intermetallic VHg (R-3m, #166)
functional: MACE-MPA-0 (machine-learned potential)
remark: not the ground state
min. optical phonon freq. at Γ (imag. as negative): 103.5 cm^-1

CdSnZn2O4 (P2/m)
functional: SCAN
computed smallest direct gap: 1.365 eV

intermetallic Mg4LaAl3 (P4/mmm, #123), -1% biaxial strain in the (100) plane
functional: PBEsol
density of states N(E) averaged over approximately EF ± 0.2 eV: 0.383 states/eV per atom
strain energy per atom: 1.222 meV per atom
avg. in-plane stress (+ = tension): -0.871 GPa

Li2K2SeTe (P4mm, #99)
functional: WC
computed energy band gap: 2.31 eV